{"compound": "SrBiFeTiO6", "space_group": "R3", "method": "DFT-HSE06", "remark": "not the ground state", "magnetic moment [μB per atom]": 0.50}
{"compound": "rhombohedral F6InTl", "space_group": "R-3", "system": "same cell size and shape as TlGaF6", "method": "SCAN", "effective mass of electrons [m₀]": 0.50}